Simulation summary

HSE gives RbYGeS3 (space group P21/m) a theoretical band-gap energy of 1.74 eV.
HSE predicts that RbAgMoO4 (space group P21/m) has a theoretical band-gap energy of 4.17 eV.